Simulation summary

[WC] BaPb4S6Sn in No. 12: average electron effective mass = 0.19 m_e
[LDA] MgO (magnesium oxide) in No. 216: bulk modulus B_0 = 132 GPa; vs expt.: MgO (periclase, Fm-3m): bulk modulus 162.2 GPa (adiabatic, ultrasonic)
[r²SCAN] AsGaIn4P4 in No. 160: harmonic mean of the directional hole effective masses = 0.161 m_e
[PET-OMat-S (machine-learned potential)] MgTl2Cl4 in C2/m: volume per atom = 28.5 A^3/atom